- HfZrO4 (space group Pc), La on Hf's site next to N on O's site, polar orthorhombic phase, Hf and Zr in alternate (001) planes, charge +1, spin 1/2, on the O site with 2 Hf and 2 Zr at a mean 2.19 Å, about C1 symmetry, nucleus: Zr with 7 O at 2.00 to 2.38 Å and 1 N at 2.15 Å, 2.15 Å from the atom with the most spin: HSE06 (remark: this charge is never the stable one; the isotropic part is numerically unsure by about 3 MHz; the isotropic part lacks core polarization) a_iso(⁹¹Zr) 9.73 MHz
- monoclinic zirconium dioxide (space group P2₁/c), F–Nb complex (Fᵢ–Nb_Zr), charge -1, spin 1/2, about C1 symmetry, nucleus: Zr with 7 O at 2.04 to 2.30 Å, 3.8 Å from the atom with the most spin: r2SCAN on HSE06 geometries (remark: hardly checked against measurements for such a metal; the isotropic part is numerically unsure by about 3 MHz; the isotropic part lacks core polarization; in a test radical the isotropic part was over 25% off the all-electron value) a_iso(⁹¹Zr) -6.46 MHz